Calculated properties

Calculations on Al on Ga's site next to interstitial H in wurtzite GaN (space group P63mc) (net spin 1 μB at charge 0 and 0 μB at charge -1) with HSE06 (remark: one charge is never the lowest (negative U); the pair isn't bound at some charges; such energies were too low in their lab check) yield a vertical emission energy for radiative capture of an electron by the defect in charge state 0 of 0.20 eV, a Franck-Condon photoionization energy for electron release from charge -1 of 2.25 eV, a vertical emission energy for radiative hole capture at charge state -1 of 0.96 eV and a vertical valence-band-to-defect transition energy, initial charge 0 of 3.02 eV. With PBEsol, we obtain for F diffusion along the Σ3 (111)[1-10] symmetric tilt grain boundary in fcc Cu (remark: the same calculation in r2SCAN missed its lab check) an energy of substitutional F above the most favourable F configuration there of 0.00 eV, an excess energy of the F_Cu–V_Cu defect complex over the most favorable F state there of 0.60 eV and a ΔE(F_i) relative to the most stable F state there of 0.92 eV. Calculations on an O atom (bonded to 4 In; 3.29 Å from the defect) at an O vacancy holding two H (charge +2; as one H on metal and a hydroxyl; the missing O was bonded to 2 In and 2 Zn; nearest metals Zn at 2.2 Å, In at 2.2 Å, Zn at 2.3 Å, In at 2.6 Å and In at 2.9 Å) in a-In-Zn-O (cation ratio In:Zn = 2:1) with LAK on r2SCAN geometries (remark: such values missed their lab check; a learned potential made the glass; includes a lasting rearrangement of the glass) yield a ¹⁷O quadrupolar coupling constant C_Q of -1.63 MHz. With LDA, we obtain for polar o-Hf0.25Zr0.75O2 with 3.12% of the cations replaced by Ge (σ = 0, Zr24Hf7GeO64 SQS (one configuration), lowest path found for P reversal of 32 f.u., no constraint on the path) (remark: not checked against measurements) an energy barrier to polarisation reversal, ΔEb of 23.9 meV per formula unit. With LAK on r2SCAN geometries, we obtain for InSb (F-43m) with Si on 3.12% of the In sites (4.5×10²⁰ cm⁻³) (periodic array of neutral dopants, at the undoped r2SCAN+rVV10 lattice, no spin-orbit coupling) (remark: not checked against measurements) a number of conduction-band electrons per donor of 1. Calculations on an ordered monolayer of the carboxylic acid C12H24O2 (R-COOH → RCOO* + ½ H2, R = undecyl) on adsorbate-free Ni(111) surface (surface density 4.81 molecules per nm², 1 in each cell) with r2SCAN+rVV10 on rev-vdW-DF2 geometries (remark: this kind of calculation missed its lab check; such changes were mostly too negative) yield a work function change upon coating of -1.34 eV. With HSE06, we obtain for Pd on Ge's site in diamond-cubic Ge (space group Fd-3m) (in its lowest form at each charge) (remark: the spin is unsure) a V_rel (q = 0) of -1.9 Å3, a minimum dE_f/dε over defect orientations for biaxial tensile strain in the (001) plane, charge state 0 of -60 meV/%, a biaxial strain coefficient of the defect formation energy ((001) plane, tensile positive), highest value over all orientations, charge state 0 of 155 meV/%, a strain sensitivity of the defect formation energy under [110] uniaxial tensile stress, signed minimum over orientations (q = 0) of -30 meV/% and a strain derivative of the defect formation energy for uniaxial stress along [110] (tensile strain positive), charge state 0, maximum over defect orientations of 76 meV/%. Calculations on the decomposition of AlH(CH3)2* to Al(CH3)2* + H* over Al/Sc-terminated Al3Sc(111) in the presence of preadsorbed atomic iodine (5.2 atoms/nm²) (supercell area of 1.16 nm²) with harmonic transition-state theory on optB88-vdW//rev-vdW-DF2 (remark: the same calculation in rev-vdW-DF2 missed its lab check on clean surfaces' barriers; any barrier to entering the layer is left out) yield a log10 of the reactive sticking probability at 300 °C, assuming no blocking by the layer of 0.0. With HSE06 ΔSCF on r2SCAN+rVV10 geometries, we obtain for an N atom (in C6H16NSi; bonded to 2 C and Si) of reacted SiH3(NiPr2) (split into C6H16FNSi (with F from the slab, with no bond to the surface) and H (on Si)) on Si(100)-(2×1), with one F on each dimer atom (coverage 0.85 per nm²) (remark: its lab check passed, but had no case like this; other products may be lower) a BE(N 1s) relative to E_vac of the surface prior to adsorption (single-line experimental calibration) of 403.82 eV. With PBEsol ΔSCF on r2SCAN+rVV10 geometries, we obtain for an O atom (in CH3AlClO3; bonded to O and C; accepting an H bond from O) of the adsorbed product of the step O-AlMeCl* + O3 → O-AlCl(CH2-OOOH)* (earlier: AlMe2Cl monomer binds at O-H and loses Me as CH4) on α-cristobalite SiO2(101) with 4.9 single silanols per nm² (coverage 0.61 per nm²) (remark: its lab check passed, but had no case like this; the product may have lower forms) a BE(O 1s) relative to E_vac of the surface prior to adsorption (single-line experimental calibration) of 539.99 eV and an O 1s core-level shift with respect to the substrate line of 2.05 eV. Calculations on Sc migration by the vacancy mechanism in Ni3Si (space group Pm-3m) (starting from Sc on Ni's site and a vacancy of Ni, whose lowest pair has Sc moved to Si's site, rich limits set by the pure elements or spontaneous vacancies, ignoring other compounds) with PBEsol on r2SCAN geometries (remark: the same calculation in r2SCAN missed its lab check; an upper bound; diffusion in real samples may be far faster) yield a Q with thermal equilibrium vacancies (Ni-rich limit) of 2.53 eV and a Q with thermal equilibrium vacancies (Si-rich limit) of 1.83 eV. Calculations on gaseous Mo(NtBu)2 (name: bis(tert-butylimido)molybdenum) with B2GP-PLYP-D3(BJ)//ωB97X-D3(BJ) (remark: not checked against measurements; a ground state's spin is unsure; spin-contaminated; this method's vertical and adiabatic electronic energies are in an impossible order, so at least one is poor) yield an ionization energy (adiabatic) of 6.45 eV.